When the (110) surface of KHSeO3 (P-1) (10.0 Å film) is calculated with GGA-PBEsol, the ionization potential is 6.50 eV.
When a (100) slab of Ca3N2 (tricalcium dinitride) (C2/m) (12.1 Å thick) is calculated with HSE, the ionization potential is 2.89 eV.